According to r2SCAN+rVV10, a surface Mo atom (bonded to 10 Mo, and to Br of the adsorbate; level with the adsorbate-free surface's top heavy atom; one of 6 alike) beside reacted Br2 (split into 2 × Br (on Mo)) on bare Mo(110) (coverage 0.89 per nm²) (remark: other products may be lower) has a shortest bond length Mo-Mo of 2.65 Å, a longest bond length Mo-Mo of 3.16 Å and a bond length Mo-Br (to the adsorbate) of 2.70 Å.